First-principles data

Formula & Space group & System & Method & Remark & Fermi contact term for ⁶⁹Ga [MHz] & Ga-69 dipolar hyperfine constant A$_{dip}$ (A∥ = A$_{iso}$ + 2A_dip) [MHz] \\
\hline
wurtzite GaN & P63mc & N on Ga's site, charge -1, spin 1/2, about Cs symmetry, nucleus: Ga with 4 N at 1.92 to 1.99 Å, 2.75 Å from the atom with the most spin, mean of 2 alike & PBEsol on HSE06 geometries & the isotropic part lacks core polarization & 201 & 10.3 \\